| Compound | Functional | Remark | Stretched Hf-C bond length in the TS geometry (bond breaking) [Å] | Magnitude of the imaginary vibrational wavenumber at the saddle point, slab kept rigid [cm-1] | net charge on the adsorbate at the saddle point (Bader partitioning) [e] | ZPVE correction to the forward barrier height [eV] |
|---|---|---|---|---|---|---|
| the reaction Hf(CH3)2Cp2* → Hf(CH3)2(Cp)* + (Cp)* on Si-terminated HfSi(210) (axes b < c < a) | rev-vdW-DF2 | DFT didn't follow the whole path | 2.50 | 49 | -0.21 | -0.04 |
| transfer of CH₃ from adsorbed Hf(CH₃) to the Hf/N-terminated HfN(100) surface, leaving Hf* | rev-vdW-DF2 | - | 3.83 | 155 | -0.39 | -0.01 |